First-principles data

## alpha-aluminum oxide, Os replacing Al (Os_Al), charge +2, spin 3/2, about C3 symmetry, nucleus: Al with 6 O at 1.80 to 2.07 Å, 2.9 Å from the atom with the most spin, mean of 3 alike
PBEsol on HSE06 geometries results
remark: the isotropic part lacks core polarization
isotropic hyperfine parameter a for ²⁷Al: 7.47 MHz
²⁷Al anisotropic hyperfine constant b (A∥ = a + 2b): 0.97 MHz

## wurtzite AlN (P63mc), Os on Al's site, charge 0, spin 1/2, about Cs symmetry, nucleus: Al with 4 N at 1.88 to 1.91 Å, 3.25 Å from the atom with the most spin
r2SCAN on HSE06 geometries results
remark: the isotropic part lacks core polarization
isotropic hyperfine parameter a for ²⁷Al: 12.1 MHz
²⁷Al anisotropic hyperfine constant b (A∥ = a + 2b): 0.76 MHz